First-principles data

At the transition-state theory on rev-vdW-DF2//r²SCAN+rVV10 level, the reaction O-H* + HfCp2Me2 → O-Hf(C5H5)2Me* + CH4 (HfCp2Me2 = bis(cyclopentadienyl)dimethylhafnium) at a full inhibitor layer of bis(dimethylamino)dimethylsilane (bound by SiMe2(NMe2)2 + H* → SiC4H12N* + C2H7N; 1.7 per nm²), less one molecule per cell, on amorphous HfO2 with 6.7 OH per nm² (1.19 nm² cell, gas at 10 Pa) (remark: not checked against measurements; one patch of a glass that a learned potential made; with estimated vibrations) shows an Arrhenius activation energy at 250 °C, relative to the adsorbed state of 1.02 eV, a log10 of the forward rate constant from the adsorbed state (s⁻¹) at 250 °C of 1.0, a log10(k_rev/s⁻¹) at 250 °C of -11.2, an Arrhenius activation energy for desorption of the gaseous product at 250 °C of 0.10 eV, a log10 k_des (k_des in s⁻¹) for the gaseous product at 250 °C of 12.0 and a log10 of the reactive uptake coefficient at 250 °C of -8.2. At the r²SCAN-D4//ωB97X-D3(BJ) level, gaseous [GaBr3]2 (name: gallium tribromide dimer) (remark: this method's mean absolute error is over its lab check's limit) shows a vertical ionization potential of 9.61 eV. At the CCSD(T)//PBE0-D3(BJ) level, the gas-phase reaction ScCp2Cl → ScCp2 + Cl (remark: not checked against measurements) shows a bond strength as the dissociation enthalpy at T = 298 K of 494.5 kJ/mol. At the transition-state theory on r²SCAN+rVV10 level, one HF molecule in borophosphosilicate glass with three B and two P to 14 Si (modelled as Si28B6P4O75) (remark: not checked against measurements; the glass is a bond-switching model; may hold only below about 10^1 Pa; for the intact gas, which may also react with the glass; uncertain by an order of magnitude or more; a real film may be far more permeable) shows a 5-cell median of log₁₀ permeability at 25 °C in the dilute limit, with permeability in mol·m/(m²·s·Pa) of -13.3. At the LAK on r²SCAN geometries level, an In atom (bonded to 5 O; 3.87 Å from the defect) at interstitial H (charge -1; as H on metal; nearest metals Zn at 1.6 Å, Ga at 1.8 Å, Ga at 2.7 Å, In at 3.1 Å and Ga at 3.3 Å) in amorphous InGaZnO4 (remark: such values missed their lab check, which had only other elements; a learned potential made the glass; usually not the lowest form at this charge) shows a QCC C_Q for In-115 of -183 MHz. At the transition-state theory on rev-vdW-DF2//r²SCAN+rVV10 level, benzoic acid adsorbed on pristine Cu(111) (supercell area of 0.88 nm²) (remark: this method missed its lab check on desorption) shows an Arrhenius desorption activation energy of the intact molecule at 250 °C of 0.58 eV, a common logarithm of k_des in s⁻¹ for the molecularly adsorbed species leaving intact at 150 °C of 10.1, a common logarithm of k_des in s⁻¹ for the molecularly adsorbed species leaving intact at 250 °C of 11.4, a common logarithm of k_des in s⁻¹ for the molecularly adsorbed species leaving intact at 350 °C of 12.3 and a common logarithm of k_des in s⁻¹ for the molecularly adsorbed species leaving intact at 450 °C of 12.9. At the r²SCAN+rVV10 with its own Born charges and ε∞ level, rutile TiO2 with 1 Al for Ti and 1 Ta for Ti in 8 formula units (lowest arrangement found, (110) film clamped to the lattice of IrO2, space group Cm, the ideal rutile cell's axes a ≤ b, single domain at 0 K and fixed strain) (remark: this method missed its lab check; for one orientation of the dopants; the cell is polar, so this may be a frozen ferroelectric's response; undoped rutile TiO2 comes out much too soft) shows an a-axis static dielectric constant of 156, a static permittivity εb of 156 and a static dielectric tensor component εcc of 201. At the rev-vdW-DF2 level, the reaction Mo(CH2CHCH2)4(g) + 2 CH3CH(CH3)OH(g) → Mo(s) + 2 CH3C(CH3)O(g) + 4 CH3CHCH2(g) (remark: this method missed its lab check, putting depositions too far uphill) shows a reaction energy (electronic) of -0.64 eV, a reaction Gibbs energy at 200 °C with all gaseous species at partial pressures of 1 bar of -3.98 eV, a reaction Gibbs energy at 300 °C with all gaseous species at partial pressures of 1 bar of -4.62 eV and a reaction Gibbs energy at 400 °C with all gaseous species at partial pressures of 1 bar of -5.25 eV. According to r²SCAN+rVV10, initially bare Si(100), with buckled dimers (p(2×2)), after adsorbing 0.8 HCl per nm² (1.18 nm² cell) (remark: this method missed its lab check on level shifts) has a vacuum level shift relative to the unmodified surface, referenced to the electrostatic potential deep in the slab of 0.07 eV. At the ωB97M-V//ωB97X-D3(BJ) level, the gas-phase dissociation SbH2(OEt)⁺ → SbH(OEt)⁺ + H (remark: not checked against measurements) shows a dissociation energy at 0 K of 1.46 eV. According to harmonic transition-state theory on rev-vdW-DF2, the reaction N2* → 2 N* on Ni-terminated δ-Ni2Si(100) (axes b < a < c) (remark: this method missed its lab check on barriers; a much lower path may exist) has a log10(kf/s⁻¹) at 200 °C of -15.0, a log10(kf/s⁻¹) at 300 °C of -10.4, a log10(kf/s⁻¹) at 400 °C of -7.2, a log10 of the reverse rate constant in s⁻¹ at 300 °C, per site at unit coverages of 0.1 and a common logarithm of the reaction probability per molecule striking the surface from the gas at 300 °C of -17.9. At the PBEsol on r²SCAN geometries level, Ti on Ru's site at the antiphase boundary on (110) in RuAl (space group Pm-3m) (with a shift of 1/2[1-11], after sliding sideways from the ideal structure) (remark: not checked against measurements) shows a segregation energy at the site closest to the fault plane (negative = bound) of -0.080 eV and a minimum segregation energy among sites near the fault, negative if attractive of -0.050 eV. According to r2SCAN, the Σ9 (114)[1-10] symmetric tilt grain boundary in rock-salt TiC (remark: not checked against measurements) has a GBE of 1.845 J m⁻² and an excess volume per unit area of 0.28 angstrom. At the RPBE on rescaled r²SCAN geometries level, interstitial hydrogen (H_{i}) diffusion in RuTi intermetallic (space group Pm-3m, No. 221) (remark: not checked against measurements) shows a migration energy for three-dimensional diffusion excluding zero-point energy of 0.31 eV and a migration energy Em for three-dimensional diffusion including r2SCAN ZPE of 0.30 eV. At the optB88-vdW//rev-vdW-DF2 level, the bond scission of adsorbed CH2C(O)CHC(CH)O that gives CH2C(O)CHC(C)O* and H* on ruthenium (0001) (remark: not checked against measurements) shows a ΔEr (each adsorbed species calculated separately) of -0.16 eV. At the rev-vdW-DF2 level, the reaction CH3CH* → CH3* + CH* on Si-terminated IrSi(011) (axes b < a < c) shows a C–C distance at the transition state (breaking bond) of 1.99 angstrom, a magnitude of the TS imaginary frequency with the slab atoms held fixed of 529 cm^-1, a net Bader charge of the adsorbate at the transition state of -0.51 e and a zero-point energy correction to the forward activation energy of -0.11 eV. At the B3LYP-D4/C-PCM level, the aqueous cleavage of the Si-N bond of Si(NH2)(OH)2-N(SiH3)2 (a cluster model of silicon nitride) by acid hydrolysis with H3O⁺ (3 further explicit waters, etchant at 1 mol/L, associative path) (remark: this method missed its lab check; ωB97M-V's Si-N barriers are far below those from measured etch rates) shows a Gibbs free energy rise ΔG (25 °C, between the two barrier-defining points of ωB97M-V) of 59.7 kJ/mol. At the B3LYP-D4/C-PCM with no outer waters level, the In(C2O4)3³⁻ ion in water solution (distorted octahedral, singlet, ligand bound by 6 carboxyl O; ligand, in any protonation state: oxalate) shows a highest harmonic frequency of 1689 cm^-1. According to r²SCAN+rVV10 on rescaled rev-vdW-DF2 geometries, a single Ag-for-Ni substitution 1.7 Å under the mixed Ni–Si termination of NiSi(111) (cell edges b₀ < a₀ < c₀) (remark: the same calculation in rev-vdW-DF2 missed its lab check on pure metals; metastable, as the impurity lies lower away from the site) has a reaction energy for substituting Ag for Ni, consuming solid Ag and forming ferromagnetic solid Ni of 2.22 eV and an impurity segregation energy, E(this site) − E(same site type 4.0 Å deep) of -0.29 eV. According to B3LYP-D4/C-PCM, the second transition state in the aqueous cleavage of the Ga-P bond of Ga(OH)2(H2O)-PH2 (a cluster model of GaP) by H3PO4 (3 further explicit waters, etchant at 1 mol/L, a path on which the metal first binds the new group; at this point: 2 H transfers) has a Ga–P(leaving group) distance of 2.343 angstrom and an imaginary frequency magnitude of 1119 cm^-1. According to HSE06 on r²SCAN+rVV10 geometries, o-Hf0.5Zr0.5O2 (Pca2₁, polar) with 1.56% of O sites vacant and uncompensated ((001) film, -2% biaxial strain, Hf16Zr16O63 SQS cell, homogeneous polarization switching with polar and spacer layers interchanged) (remark: not checked against measurements) has a polarization reversal barrier of 57.7 meV per formula unit. At the RPBE-D3//r²SCAN+rVV10 level, AlMe2Cl adsorbed on a free monolayer of h-BN (molecular adsorption, coverage 0.74 nm⁻²) (remark: not checked against measurements) shows a ΔE_ads relative to ½ [Al(CH3)2Cl]2(g) of 0.09 eV. According to ωB97M-V//r²SCAN+rVV10 with a CCSD(T) cluster correction, the reaction O-H* + GeCl4 → O-GeCl3* + HCl on amorphous SiO2 surface bearing 4.1 OH groups per nm² (supercell area of 1.45 nm²) (remark: not checked against measurements; one patch of a glass that a learned potential made; the slab has a lower form) has a ΔE, separated reactants → adsorbed products of -0.27 eV, an overall reaction energy, separated reactants to separated products of 0.03 eV and a by-product desorption energy of 0.29 eV. According to r²SCAN+rVV10//rev-vdW-DF2, breakdown of CH3CH already adsorbed on Al/Sc-terminated Al3Sc(111) into CH3* and CH* (remark: not checked against measurements) has a ΔEr (each adsorbed species calculated separately) of 0.49 eV. According to RPBE//rev-vdW-DF2, SiH3Br/TiSi(210) (Si termination, lattice parameters b < c < a) (remark: the same calculation in rev-vdW-DF2 missed its lab check) has an adsorption energy (negative values indicate binding) of -0.64 eV and a formation energy relative to SiH4(g), HBr(g) and H2(g) of -1.32 eV. At the RPBE + Boltzmann transport level, Li2PtIn intermetallic (space group F-43m, No. 216) (remark: the same calculation in r2SCAN missed its lab check) shows a resistivity due to electron-phonon scattering at 295 K of 10.5 μΩ·cm, a resistivity due to electron-phonon scattering at 373 K of 13.5 μΩ·cm and a resistivity due to electron-phonon scattering at 673 K of 24.9 μΩ·cm. According to scalar-relativistic LDA, an isolated pair of neutral He and Os atoms (lowest electronic state found, relative to the separate atoms) (remark: not checked against measurements; lacks spin-orbit coupling, which matters here) has a V(r = 0.6 Å) of 139.6 eV, a V(r = 0.7 Å) of 80.30 eV, a V(r = 0.8 Å) of 47.16 eV, a V(r = 0.9 Å) of 27.72 eV, a V(r = 1 Å) of 16.05 eV and a V(r = 1.1 Å) of 9.064 eV. At the LAK on r²SCAN geometries level, an O atom (bonded to 1 In, 1 Ga and 1 Zn at 1.81 to 2.09 Å) in amorphous In-Ga-Zn-O (In:Ga:Zn = 1:3:2) (quenched structure 4, no defects) (remark: such values missed their lab check; a learned potential made the glass) shows a ¹⁷O quadrupolar coupling constant C_Q of 4.71 MHz. At the r2SCAN level, a Ga atom (bonded to 5 O at 1.86 to 2.10 Å) in non-crystalline Ga2O3 (quenched structure 4, no defects) (remark: such values missed their lab check; a learned potential made the glass) shows a gallium-71 quadrupolar coupling C_Q of -20.8 MHz and an EFG asymmetry parameter η of 0.27. At the HSE06//r²SCAN+rVV10 level, a slab of GaN(0001) passivated with OH on ¾ of its uppermost Ga atoms and H2O on the remaining ¼, at an added HF coverage of 1.0 per nm² (cell area 1.05 nm²) (remark: the polar slab has an unscreened field; the starting surface has a lower form) shows a vacuum level shift relative to the unmodified surface, referenced to the electrostatic potential deep in the slab of 0.10 eV. At the scalar-relativistic CCSD(T) level, a free pair of neutral carbon and potassium atoms (energies in the center-of-mass system, collision at zero impact parameter, lowest state found) (remark: not checked against measurements) shows a distance of closest approach at 1000 eV of 0.3176 angstrom and a distance of closest approach at 3000 eV of 0.1884 angstrom. According to r²SCAN+rVV10, a self-standing CeO2(100) film of 3 cationic layers derived from the bulk Fm-3m fluorite structure (no adsorbates) (remark: not checked against measurements) has a cation interlayer distance d_1,2, counted from the surface and averaged over the two sides of the slab of 2.760 angstrom.